Formula & Symmetry & Functional & Remark & net spin moment [μB per atom] \\
\hline
3R-tantalum(IV) sulfide & - & vdW-DF3-opt2 & - & 0.00 \\
full-Heusler Ru2TiSi & - & r2SCAN & - & 0.00 \\
Sm3ErO6 (samarium erbium oxide) & R-3, no. 148 & r2SCAN & 4f moments left out & 0.00 \\
dihafnium nitride & Pnnm, no. 58 & r2SCAN & - & 0.00 \\
AgMoO2(AsO4) & Pnma, no. 62 & r2SCAN & - & 0.00 \\
intermetallic Gd3Ni2Ga9 & Immm, no. 71 & r2SCAN & the magnetic order is undecided & 0.00 \\
SnSbSe2Cl & C2/m, no. 12 & r²SCAN+rVV10 & - & 0.00 \\
NiPt7N16 & R-3 & r2SCAN & - & 0.00 \\
LaAsTe & Pnma & r²SCAN+rVV10 & - & 0.00 \\
Ag16BiGa8Al7Te32 & I-4, no. 82 & r²SCAN+rVV10 & - & 0.00 \\
Sr7ScRh8Te8O48 & C2, no. 5 & r2SCAN & the magnetic order is undecided & 0.10 \\
intermetallic PtIn & P63/mmc, no. 194 & r2SCAN & - & 0.00 \\
Ca2AgSi3 & Fmmm & r2SCAN & - & 0.00 \\
AgNb3O8 & Ibam & r2SCAN & - & 0.00 \\
Y3Sc2Sb3 (yttrium scandium antimonide) & P63/mcm, no. 193 & r2SCAN & - & 0.20 \\
Y6SeO12 & R-3 & r2SCAN & - & 0.00 \\
intermetallic LaMg4Ni & Pmma, no. 51 & r2SCAN & - & 0.00 \\
Ge4Se9 & Pca21, no. 29 & HSE06+D3 & - & 0.00 \\
intermetallic CaAu & Cmcm, no. 63 & r2SCAN & - & 0.00 \\
MgCdSn2(SO4)6 & R3, no. 146 & r²SCANh & - & 0.00 \\
intermetallic Fe2Co5Ni5 & C2/m, no. 12 & r2SCAN & - & 1.53 \\
Pd6Au5As (palladium gold arsenide) & P4mm, no. 99 & r2SCAN & - & 0.00 \\
Sc2SiSe & I41/amd, no. 141 & r2SCAN & - & 0.00 \\
TiGeO4 & P-421m, no. 113 & r²SCAN+rVV10 & - & 0.00 \\